Compound & Space group & Functional & Intraband plasma frequency [eV] & rms band velocity at the Fermi level [×10⁵ m/s] & Electrical resistivity times electron MFP [×10⁻¹⁶ Ω m²] & Minimum plasma frequency [eV] & Maximum plasma frequency [eV] & ρλ along the most favorable axis [×10⁻¹⁶ Ω m²] \\
\hline
Hf3Au4Si2 & P-62m & DFT (r2SCAN) & 2.51 & 3.57 & 28.8 & 2.42 & 2.68 & 25.4 \\
La$_{2}$SeS & R$\bar{3}$m, no. 166 & r²SCAN+rVV10 & 3.88 & 5.54 & 19.8 & 2.86 & 4.30 & 16.9 \\